DFT results

DFT-PBEsol predicts that the band of the antisymmetric Al-Cl stretch of Cl bonded to Al (mixed with the Al-O stretch of OH bonded to Al and Si; one mode per cell) at the reacting site after the step O-SiMe3* + AlCl3 → O-AlCl2* + SiMe3Cl (earlier: SiMe3(NMe2) binds at O-H and loses NMe2 as HNMe2) on (101) surface of α-cristobalite SiO₂ with 4.9 Q³ silanols/nm² (1.6 nm² surface cell) (remark: the product may have lower forms) has a mean length of the stretching bonds of 2.132 Å.